Simulation summary

LC-ωPBE-D3(BJ)/SMD//B3LYP-D4 run on the aqueous cleavage of the Si-N bond of Si(OH)3-N(SiH3)2 (a cluster model of silicon nitride) by HCl, 3 further explicit waters, etchant at 1 mol/L, its parts already together, an alternative to the lowest path found, associative path (remark: this method missed its lab check; ωB97M-V's Si-N barriers are far below those from measured etch rates) finished: effective activation Gibbs energy at 25 °C (maximum rise above the lowest preceding minimum, reactants included) = 60.2 kJ/mol
HSE run on diamond cubic Si in Fd-3m, interstitial Mg, in its lowest form at each charge (remark: unreliable, as a carrier is only weakly bound) finished: thermodynamic transition level ε(+1/0) relative to the valence band maximum at a hydrostatic volumetric strain of +1.5% = 1.162 eV
r²SCAN+rVV10//rev-vdW-DF2 run on reaction Ir(EtCp)(chd)* + O* → Ir(cyclo[C(CHCH3)CHCHCHCH])(chd)* + OH* on Ir(111), chd: 1,3-cyclohexadiene (remark: the same calculation in rev-vdW-DF2 missed its lab check) finished: activation energy E_a (reference: reactants adsorbed separately) = 1.56 eV
transition-state theory on rev-vdW-DF2//r²SCAN+rVV10 run on pristine C54-TiSi2(001), reaction MoO2Cl2 → MoO2Cl* + Cl* at a full inhibitor layer of 3-hexyne (bound by hexyne → C6H9* + H*; 2.6 per nm²), less one molecule per cell,, 1.57 nm² cell, gas at 10 Pa (remark: not checked against measurements; its electronic state is in doubt; the product can fall back, so it assumes a further step that takes 1 s; the slab has a lower form; with estimated vibrations) finished: log10 of the net rate per site in s⁻¹ at 250 °C, for this reaction in the absence of competing ones = -9.1, log10 of the net rate per site in s⁻¹ at 400 °C, for this reaction in the absence of competing ones = -7.1, log10 of the net rate per site in s⁻¹ at 550 °C, for this reaction in the absence of competing ones = -5.8
PBEsol ΔSCF on HSE06 geometries run on coherent epitaxial film of Al0.25Ga0.75N on the (0001) surface of GaN, N atom (bonded to 1 Al at 1.89 Å and 3 Ga at 1.95 Å; 5.1 Å from the defect's centre; 4.2 Å into the Al0.25Ga0.75N from the interface at the N face (000-1) of GaN) at an N vacancy (charge 0; spin moment 1 μB; 0.9 Å into the GaN from the interface at the N face (000-1) of GaN) in a stack (remark: atoms' shifts narrowly missed their lab check; one small model of the interface; the alloy is an ordered stand-in; the mean of any spin-split line) finished: XPS binding-energy shift of N 1s from the same atom's defect-free value = 0.05 eV
r²SCAN-D4//ωB97X-D3(BJ) run on gas-phase ion-pair formation e⁻ + SiMe2F2 → SiMeF2⁺ + CH3⁻ + e⁻ (remark: not checked against measurements) finished: thermochemical threshold at 0 K = 11.78 eV
optB88-vdW//rev-vdW-DF2 run on the reaction H2* → 2 H* on Ru(0001) precovered with 1.3 cymene per nm², 1.59 nm² cell, cymene: p-cymene (remark: not checked against measurements; an adsorbed state may be short-lived) finished: ΔE of reaction with adsorbates at infinite separation = -0.79 eV
r²SCAN+rVV10 run on bare Co(0001), reaction AlMe2(OiPr) → C5H12AlO* + H* (by C-H scission; AlMe2(OiPr) = isopropoxodimethylaluminium), 0.84 nm² cell (remark: this method missed its lab check on barriers) finished: reaction barrier from the adsorbed state = 0.27 eV, E_TS relative to the separated reactants = -1.62 eV
rev-vdW-DF2//PBE0-D3(BJ) run on the gas-phase reaction Al(CH3)2Cp → Al(CH2)Cp + CH4 (remark: not checked against measurements) finished: molar enthalpy of reaction at 298 K = 212.0 kJ/mol
r²SCAN+rVV10 run on calcium- and tantalum-codoped wurtzite GaN, with 33.3% and 16.7% of cation sites occupied, respectively, stress-free, one quasi-random Ga24Ca16Ta8N48 cell (remark: not checked against measurements; functionals disagree widely) finished: thickness-extensional coupling factor squared, k_t² = 13.6 %
PBEsol ΔSCF on HSE06 geometries run on SiO2 on 4H-SiC(1-100), Si atom (bonded to 4 C at 1.79 to 1.94 Å; 1.8 Å from the defect's centre; 1.1 Å into the 4H-SiC from the interface) at a C dangling bond (backed by three Si) (charge -1; 1.2 Å into the 4H-SiC from the interface) in a stack (remark: atoms' shifts narrowly missed their lab check; one small model of the interface; the frozen core made Si's shifts 12% too large in test molecules) finished: XPS binding-energy shift of Si 2p from the same atom's defect-free value = -0.93 eV, Si 2p ΔBE, initial-state part (with defect minus without, same atom) = -0.89 eV, final-state component of the Si 2p CLS vs. the same atom in the defect-free cell = -0.04 eV
r²SCAN run on orthorhombic YZn3 in Pnma, r2SCAN structure, axes b < a < c finished: specific Sharvin conductance, (001) plane = 0.322 ×10¹⁵ S/m², specific Sharvin conductance, (100) plane = 0.426 ×10¹⁵ S/m², specific Sharvin conductance, (010) plane = 0.488 ×10¹⁵ S/m², specific Sharvin conductance, (110) plane = 0.472 ×10¹⁵ S/m², specific Sharvin conductance, (101) plane = 0.431 ×10¹⁵ S/m², specific Sharvin conductance, (011) plane = 0.473 ×10¹⁵ S/m²
HSE run on Ge_S in free-standing monolayer 1T-HfS2 (remark: such sites, shapes and spins missed their lab check) finished: Bader charge of Ge for the defect in charge state 0 = -0.57 e, total spin magnetisation (q = -1) = 1 μ_B, separation between the Ge atom and its closest neighbour, Hf, for q = -1 = 2.62 Å, Bader charge of Ge for the defect in charge state -1 = -0.89 e, total spin magnetisation (q = -2) = 0.0 μ_B, separation between the Ge atom and its closest neighbour, Hf, for q = -2 = 2.59 Å
r²SCAN run on beta-Si3N4 in P63/m, C on the Si site (CSi), charge -2, C1 symmetry, local vibrational mode: the 2nd highest of 2 found about its light atoms, in a phonon gap (remark: the defect has a further local mode, which wasn't calculated; may lie within the host's longitudinal optical band) finished: kinetic energy distribution (KED) fraction for the more weakly contributing of 2 N atoms located 1.51 Å from the defect C = 0.05, vibration angle of the defect's C atom with respect to the c-axis = 6 degrees
r²SCAN+rVV10 run on tetragonal Hf0.25Zr0.75O2 in P42/nmc with non-compensating O vacancies at 3.12% of the O sites, stress-free, one quasi-random Zr24Hf8O62 cell (remark: not checked against measurements) finished: shortest lattice parameter of the pseudocubic cell = 5.068 Å, median of the three pseudocubic lattice parameters = 5.068 Å, longest pseudocubic lattice constant = 5.185 Å
GGA-PBEsol run on single Mo adatom on the Cu(100) surface alloy with 25 at.% Ti in the outermost layer (remark: not checked against measurements; the search for paths was incomplete; the adatom is metastable, as it's lower once it enters or rearranges the surface; a saddle lies slightly off the traced path; the added element's arrangement is assumed) finished: activation energy for adatom hopping along the easiest direction = 0.691 eV, activation barrier for atomic exchange between the adatom and the surface layer = 0.194 eV
HSE run on alpha-quartz SiO2 in P3221, Au migration by the interstitial mechanism, path: the lowest for long-range travel along one line, charge +1 (remark: a rival form or path lies close; not checked against measurements) finished: lowest principal component of the activation elastic dipole tensor, transition state minus the orientation average of the ground state (positive if the crystal expands) = -2.4 eV, second-largest eigenvalue of the migration dipole tensor P_sad − ⟨P_gs⟩, ground state averaged over its orientations, positive sign for dilation = 0.8 eV, largest principal value of the saddle-point elastic dipole tensor relative to the orientationally averaged ground-state dipole tensor (positive for lattice expansion) = 4.5 eV
harmonic transition-state theory on RPBE//rev-vdW-DF2 run on surface dissociation step SiFI* + * → SiI* + F* on Ni/Si-terminated NiSi(111) finished: log10 of the backward rate constant in site⁻¹ s⁻¹ at 300 °C and unit coverages = -1.7
r²SCAN+rVV10//rev-vdW-DF2 run on CCCC adsorbed on Al/Ni-terminated NiAl(110) (remark: the same calculation in rev-vdW-DF2 missed its lab check) finished: ΔE_form (ref. CH4(g) and H2(g)) = 8.68 eV
a collision-limit estimate on ωB97M-V//PBE0-D3(BJ) with Lindemann falloff run on gas-phase reaction (CH3)2NNH2 → N(CH3)2 + NH2 (remark: not checked against measurements) finished: log10 of the upper limit to the rate constant in s⁻¹ at 300 °C in 100 Pa of N2 = -5.0
HSE06-D3(BJ) on r²SCAN+rVV10 geometries run on 4-layer stack of H-MoTe2 in AbA CaC BcB CbC stacking, sites lettered from the bottom, anions in capitals (remark: not checked against measurements) finished: electrostatic potential difference (vacuum above minus vacuum below) = 104.6 mV, OOP 2D polarization (positive when pointing up) = 0.926 pC/m
r²SCAN+rVV10 run on thiophene adsorbed on bare RuO2(110), coverage 0.85 per nm², intact (remark: the slab's magnetism is unchecked; the slab's magnetism is probably much exaggerated) finished: adsorption-induced deformation energy of the surface = 2.41 eV, adsorbate contribution to the deformation energy = 3.59 eV, interaction energy between the distorted adsorbate and distorted surface = -8.25 eV, change in nonlocal dispersion energy on adsorption = -0.61 eV
r²SCAN-D4/SMD//B3LYP-D4 with no outer waters and a literature proton hydration energy run on H⁺ dissociation from C2H6NO2⁺ (the conjugate acid of C2H5NO2) in aqueous medium, ligand, in any protonation state: glycinate (remark: the same calculation in ωB97M-V/SMD missed its lab check; the method's mean absolute error on like measurements is 3.4 log units) finished: negative base-10 logarithm of the acid dissociation constant at 25 °C = 2.4
GGA-PBEsol run on half-Heusler MgCuSn (remark: not checked against measurements) finished: (ħω_p)² = 49.9 eV²
r²SCAN with spin–orbit coupling + Boltzmann transport with a constant mean free path run on hcp Cd in P63/mmc, r2SCAN structure (remark: the same calculation in r2SCAN missed its lab check; the mean Hall coefficient's sign depends on the scattering that is assumed) finished: ordinary Hall effect (OHE) coefficient in a weak a-axis magnetic field at 295 K (negative for electrons) = -0.106 ×10⁻¹⁰ m³/C, low-field ordinary R_H (295 K, H ∥ c) = 4.69 ×10⁻¹⁰ m³/C, ordinary R_H at 295 K (low-field limit, directional average, negative if electron-like) = 1.49 ×10⁻¹⁰ m³/C
LDA run on perovskite (SrHfO3)_8 cell with Mg occupying 1 and Ta occupying 2 of the Hf positions, lowest arrangement found, stress-free, space group P-1, pseudocubic axes a ≤ b ≤ c (remark: not checked against measurements) finished: unit-cell dimension a = 4.001 Å, length of lattice vector b = 4.003 Å, lattice parameter c = 4.011 Å, V_cell/Z = 64.25 Å3, ⟨B–X–B⟩ angle (B = octahedral cation, X = bridging anion) = 157.8 degrees, max. cell-angle deviation from 90° = 0.3 degrees
r²SCAN+rVV10 run on (La, F)-codoped HfO2 in the antipolar Pbca structure (3.12% cation and 1.56% anion substitution, respectively), stress-free, one quasi-random Hf31LaO63F cell finished: volume/cation = 33.29 Å3
scalar-relativistic Hartree-Fock run on neutral B atom interacting with a neutral Si atom in vacuum, lowest electronic state found, relative to the separate atoms (remark: not checked against measurements) finished: V(r = 1.3 Å) = 6.066 eV, V(r = 1.4 Å) = 2.511 eV, V(r = 1.5 Å) = 0.161 eV, V(r = 1.6 Å) = -1.255 eV
transition-state theory on r²SCAN+rVV10 run on Mo(110) (clean surface), reaction [C4H9S]* + GaMe3 → Me* + [C4H9S]GaMe2 (GaMe3 = trimethylgallium) at a full inhibitor layer of butanethiol (bound by BuSH → C4H9S* + ½ H2; 5.9 per nm²), 1.54 nm² cell, gas at 10 Pa (remark: not checked against measurements; a higher saddle may lie on the way; from a constrained structure, not a true saddle; with estimated vibrations) finished: log10(A / s⁻¹) for the reaction from the adsorbed state at 250 °C = 10.9, log10[k(250 °C)/s⁻¹] for the adsorbed precursor state reacting = -13.2
ωB97M-V/SMD//B3LYP-D4 run on the first intermediate in the aqueous cleavage of the Si-N bond of Si(OH)3-N(SiH3)2 (a cluster model of silicon nitride) by water (helped by H3PO4), 3 further explicit waters, etchant at 1 mol/L, associative path; at this point: adduct finished: Si–N(leaving group) Wiberg bond index = 0.41, partial charge on the central Si from IAO population analysis = 1.85 e, charge of the departing N atom in the intrinsic atomic orbital basis = -1.09 e
ωB97M-V//ωB97X-D3(BJ) run on the gas-phase dissociative electron attachment e⁻ + BH2Ph → BH2 + Ph⁻ (remark: not checked against measurements) finished: thermochemical threshold at 0 K = 4.07 eV
r²SCAN-D4/SMD//B3LYP-D4 run on the aqueous cleavage of the Sn-O bond of Sn(OH)3-OSn(OH)2CH3 (a cluster model of a tin-oxo resist) by HF, 3 further explicit waters, etchant at 1 mol/L, a path on which the metal first binds the new group (remark: this method missed its lab check; rough, as its top isn't a saddle; the metal has fewer neighbors than in many solids, so may react far more easily than its film; the metal may hold too few waters; ωB97M-V's barriers on metals are below measured ones; forms with a further bridge, which can be much lower, were left out) finished: effective activation Gibbs energy at 25 °C (maximum rise above the lowest preceding minimum, reactants included) = 38.8 kJ/mol, log10 of the reaction rate per bond in 1/s from the Eyring equation at 25 °C with 1 M etchant = 6.0